r²SCAN+SOC run on Nb₆CN₂ [P3̄1m], (101̄0) surface, 9.2 Å thick film (remark: doubtful: it includes the strain energy of another functional's geometry) finished: specific surface energy = 2.8 J/m^2
PET-OMat-S (machine-learned potential) run on Sr2Pt4Zn3Al [P-4m2] finished: G_Hill = 25.77 GPa, Young's modulus (Voigt–Reuss–Hill average) = 70.47 GPa, elastic stiffness coefficient c11 = 120.0 GPa, elastic stiffness coefficient c12 = 56.64 GPa, elastic stiffness coefficient c13 = 80.72 GPa, elastic stiffness coefficient c33 = 130.0 GPa
HSE06@PBE run on orthorhombic Sb₂Se₃, nanosheet, 2L finished: calculated bandgap = 1.2 eV; vs measured: bulk Sb2Se3 (orthorhombic, Pnma): band gap 1.2 eV
r²SCAN run on Mn₂Fe₃Co₂ [C2/m] finished: separation of the closest pair of atoms = 2.408 angstrom
r²SCAN run on LaPd₂GeSb [P4/nmm], (110) surface, 4.5 Å thick film finished: workfunction = 4.2 eV
SOGGA run on Ba₂CdWO₆ [I4/m], Sr substitutional on Ba (Sr_Ba), sublattice concentration 1/6 (remark: doubtful: it includes the strain energy of another functional's geometry) finished: substitution energy = 0.3 eV
HSE06 run on Mg₂Cd₈S₆TeSe₃ [Pm] finished: calculated bandgap = 1.7 eV
PBEsol run on CuAu-type NbIr, Mn substitutional on Nb (Mn_Nb), sublattice concentration 1/16 finished: DOS within ~0.4 eV of EF = 0.771 states/eV per atom
HSE06 run on TaSi₂ [P3₂12], Na substitutional on Ta (Na_Ta), sublattice concentration 1/9 finished: DOS within ~0.4 eV of EF = 0.224 states/eV per atom
HSEsol run on B2 VRu, Nb substitutional on vanadium (Nb_V), sublattice concentration 1/16 finished: DOS within ~0.4 eV of EF = 0.730 states/eV per atom
BEEF-vdW run on Mg₂ScSn₃ [Cmmm], (010) surface, 7.1 Å thick film (remark: doubtful) finished: workfunction = 4.1 eV
LDA run on HfCu4Al [F-43m], Ag substituting for Cu, 1 in 16 (remark: doubtful: it includes the strain energy of another functional's geometry) finished: substitution energy = 0.7 eV
PBEsol run on In₂Ga₅P₂As₅ [P1], Cd substitutional on In (Cd_In) (next to 4 As), sublattice concentration 1/4 (remark: doubtful) finished: substitution energy = 0.6 eV
PET-OMat-S (machine-learned potential) run on HfTiMn₂Cu₈Ga₄ [I4/mmm] finished: G_Hill = 38.59 GPa, Young's modulus (Voigt–Reuss–Hill average) = 104.9 GPa, highest Γ-point phonon frequency of the simulation cell = 263.2 cm^-1, alloy formation enthalpy from the P4/mmm parent compounds TiMnCu₄Ga₂ and HfMnCu₄Ga₂ = 0.908 meV/atom, Voigt-Reuss-Hill Poisson ratio ν_VRH = 0.359
r²SCAN run on Cr₂As [P4/nmm] finished: calculated bandgap = 0.0 eV
RPA@r²SCAN run on Nb5VCr2 [C2] (remark: doubtful: it includes the strain energy of another functional's geometry) finished: ΔHf = 0.1 eV/atom